First-principles data

trigonal Zn$_8$ScMg$_3$ [P3m1], neutral Sc-on-Mg antisite defect ($\mathrm{Sc_{Mg}}$) (next to 1 Mg, 3 Sc and 12 Zn), 36-atom cell / r2SCAN / average outward relaxation of the first-neighbor shell around the defect -0.009 Å / greatest distance moved by any host atom 0.034 Å
Ru₂PtCuAl₂ [No. 123], Ag replacing Pt (Ag_Pt), 1/4 substitution / PBEsol / ΔE$_{sub}$ 1.57 eV
HfNi2Si2 [I4/mmm] / rMS-RPBEl / DOS near E$_F$ (about ±0.4 eV) 0.543 states/eV per atom
tetragonal Bi$_2$SnMg [I-42d], (1 1 0)-oriented surface, 11.9 Å film / r2SCAN / ionization potential (IP) 4.58 eV
tetragonal VAuAg$_2$Te$_4$ [P-42m] / r2SCAN / volume 32.0 A^3/atom
trigonal Sn$_3$Au$_3$CuIn$_2$ [P3m1], neutral Au-on-In antisite defect ($\mathrm{Au_{In}}$) (4-fold site), 36-atom cell / HISS / DOS near E$_F$ (about ±0.4 eV) 0.304 states/eV per atom
tetragonal Al$_2$ZnPtCa [I4mm] / PBEsol / DOS near E$_F$ (about ±0.4 eV) 0.477 states/eV per atom
orthorhombic ZnCu$_2$Y [Pnma], (1 0 0)-oriented surface, 3.4 Å film / HSE06 / calculated VBM–CBM gap 0.00 eV
triclinic Pt$_3$La$_3$Ge [P-1], neutral La vacancy ($\mathrm{V_{La}}$) (7-fold site), 28-atom cell, from the pure elements / HSE06 (remark: doubtful: it includes the strain energy of another functional's geometry) / defect formation enthalpy ΔH$_f$ 3.30 eV
tetragonal IrW [P4/mmm], (1 1 0)-oriented surface, 9.7 Å film / LDA / DOS near E$_F$ (about ±0.2 eV) 0.861 states/eV per atom
monoclinic NiCo$_4$ [C2/m], (0 0 1)-oriented surface, 10.5 Å film / PBEsol+DMFT / highest long-lived on-site d-electron moment in the paramagnetic (PM) phase 1.369 Bohr magnetons / instantaneous d-shell moment (maximum over sites) 1.796 Bohr magnetons / quasiparticle mass enhancement factor m*/m$_b$ 2.734
MgCd3Hg4Te8 [Pm], Bi substituting for Hg (site 1 of 4), 1 in 8 / PET-MAD-S 1.6 (machine-learned potential) / ΔE$_{sub}$ 0.65 eV
ThCr2Si2-type Rh$_2$BaAs$_2$ [I4/mmm] / PBEsol / volume 20.7 A^3/atom
cubic Rh$_3$Pu [Pm-3m], (1 1 1)-oriented surface, 9.1 Å film / r2SCAN / surface formation energy 1.87 J/m^2
CoPt, (10-10) film, about 9 Å thick / r2SCAN / electron work function 5.24 eV
monoclinic Cr$_3$Nb$_2$C$_2$ [C2/m] / r2SCAN+rVV10 / volume 10.9 A^3/atom
Ta2NbN3 [P63/mmc], neutral N vacancy (next to 6 Ta), 48-atom cell / r2SCAN / DOS near E$_F$ (about ±0.4 eV) 0.293 states/eV per atom
orthorhombic K$_3$H$_2$F [Immm], Se dopant on a F site ($\mathrm{Se_{F}}$), 1 in 5 / PBEsol+D3(BJ) / net spin magnetic moment per cell 1 Bohr magnetons / maximum spin magnetic moment on a single atom 0.558 Bohr magnetons
tetragonal Pt$_{12}$CrMg$_3$ [P4/mmm], Co dopant on a Pt site ($\mathrm{Co_{Pt}}$) (site 3 of 5), 1 in 24 / r2SCAN (remark: doubtful: the cell isn't fully relaxed) / ΔE$_{sub}$ 0.70 eV
HfTe [P-6m2], (11-20) surface, 7.4 Å film / PET-OMat-S (machine-learned potential) / surface formation energy 0.92 J/m^2
Pb2Sn4S3Se3 [P2/m], (110) surface, 10.8 Å film / r2SCAN / mean distance to the closest neighbouring atom 2.720 Å / vertical distance between the film's topmost and bottommost nuclei 9.889 Å / smallest interatomic separation 2.550 Å
tetragonal SnHf$_8$ [I4/mmm], (1 0 0)-oriented surface, 9.5 Å film / HISS / calculated VBM–CBM gap 0.00 eV
rhombohedral Ga$_6$InAs$_7$ [R3], neutral Ga vacancy ($\mathrm{V_{Ga}}$) (site 2 of 2), 28-atom cell, from the pure elements / LDA (remark: doubtful: it includes the strain energy of another functional's geometry) / defect formation enthalpy ΔH$_f$ 3.48 eV
orthorhombic Ni$_2$PdPt$_2$Fe$_5$ [Pmmm], (1 1 0)-oriented surface, 6.4 Å film / PBEsol / surface formation energy 2.14 J/m^2
tetragonal ZnAuTi$_4$ [P4/mmm], Zr dopant on a Ti site ($\mathrm{Zr_{Ti}}$) (next to 8 Ti and 4 Zn), 1 in 16 / PET-OMAD-S (machine-learned potential) / ΔE$_{sub}$ 0.09 eV
orthorhombic GdSi [Pnma], (0 1 0)-oriented surface, 3.8 Å film / HISS / ionization potential (IP) 3.06 eV
tetragonal Ag$_8$Au [I4/mmm], (1 0 0)-oriented surface, 4.3 Å film / vdW-DF (remark: doubtful: it includes the strain energy of another functional's geometry) / surface formation energy 0.93 J/m^2
trigonal ZrTl$_2$F$_6$ [P-3m1], (10-10)-oriented surface, 21.0 Å film / HSE06 / ionization potential (IP) 8.07 eV
SrTiF6 [R-3m] / HISS / calculated VBM–CBM gap 7.71 eV
cubic Se [Pm-3m], Br at a substitutional site ($\mathrm{Br_{Se}}$), 1 in 32 / PBEsol+D3(BJ) (remark: doubtful: it includes the strain energy of another functional's geometry) / ΔE$_{sub}$ -0.15 eV
tetragonal ordered Mg$_{0.5}$Cd$_{0.25}$Zn$_{0.25}$Te [I-42m], neutral Cd vacancy ($\mathrm{V_{Cd}}$), 32-atom cell / r2SCAN / average outward relaxation of the first-neighbor shell around the defect -0.036 Å / greatest distance moved by any host atom 0.122 Å
monoclinic WGeAs [C2/m] / r2SCAN / volume 16.9 A^3/atom